First-principles data

- Pb5C2Ge2Sn (R3m): PET-MAD-S 1.6 (machine-learned potential) energy of formation 0.9 eV/atom
- Sn3GeSi8 (Cm): PBEsol energy of formation 0.1 eV/atom
- NbVC (P3m1): r2SCAN energy of formation -0.6 eV/atom
- K5SeCl3 (P-62m): PBEsol (remark: doubtful: it includes the strain energy of another functional's geometry) energy of formation -1.5 eV/atom
- Sn2ZnS3 (P-3m1): PET-OMAD-S (machine-learned potential) energy of formation -0.5 eV/atom
- Ru2PtNiSi8 (R3m): vdW-DF-cx (remark: doubtful: it includes the strain energy of another functional's geometry) energy of formation -0.3 eV/atom
- Sc3AlN4 (P4/mmm): PBEsol energy of formation -1.8 eV/atom
- wurtzite MgO (P63mc): RPBE energy of formation -2.6 eV/atom; vs lab value: MgO (NaCl type, Fm-3m): formation enthalpy -601.7 kJ/mol, or -3.118 eV/atom (298 K)
- calcite CaCO3 (R-3c): MACE-MPA-0 (machine-learned potential) energy of formation -2.5 eV/atom; vs lab value: formation enthalpy -1206.9 kJ/mol (calcite, 298 K)
- ErNbC2 (R-3m): SevenNet-0 (machine-learned potential) energy of formation -0.6 eV/atom
- Hf3TiS8 (P2/m): PBE+D3(BJ) energy of formation -1.6 eV/atom
- CaTaO3 (Pm-3m): PBEsol energy of formation -2.9 eV/atom